First-principles data

[PBEsol ΔSCF on r2SCAN+rVV10 geometries] pristine Mo(110), surface Mo atom (bonded to 10 Mo, and to O of the adsorbate; 0.1 Å above the adsorbate-free surface's top heavy atom; one of 3 alike) beside intact adsorbed Hf(OiPr)4, areal coverage of 0.65 per square nanometer (remark: its lab check passed, but had no case like this): Mo 3d5/2 core-level binding energy relative to EF (calibrated against one experimental peak) = 227.89 eV, EB(Mo 3d5/2) − EB(substrate Mo 3d5/2) = -0.01 eV